* Mg5Ag in R32: HSE06 computed band gap E$_g$ 0.00 eV
* monoclinic AgGaSe$_2$O$_8$ in C2/m: GAM computed band gap E$_g$ 1.65 eV
* monoclinic HfZr$_5$In$_3$N$_3$ in Cm: HSEsol computed band gap E$_g$ 0.00 eV
* rhombohedral ScZn$_2$SbO$_6$ in R3: HSE06 computed band gap E$_g$ 4.52 eV
* cubic YSeCl in F-43m, on the lattice of LaSeCl: GW (G₀W₀@PBE) computed band gap E$_g$ 3.82 eV
* orthorhombic ZnSbS in Pmn2$_1$: HSE06 computed band gap E$_g$ 0.00 eV
* rhombohedral manganese metasilicate (MnSiO$_3$) in R-3: PBEsol+SOC computed band gap E$_g$ 2.20 eV
* hexagonal LaAuSb in P6$_3$mc: AM05 computed band gap E$_g$ 0.00 eV
* tetragonal Ga$_3$B$_4$P$_7$ in I-4m2: DD-r2SCANH computed band gap E$_g$ 1.13 eV
* trigonal CsLaS$_2$O$_8$ in P-3m1: PBEsol computed band gap E$_g$ 4.85 eV
* tetragonal FeCo$_4$Ge$_3$ in P4/mmm: HSE06 computed band gap E$_g$ 0.00 eV
* tetragonal Zr$_2$CoAs$_4$ in P-4m2: HSE12s+SOC computed band gap E$_g$ 0.00 eV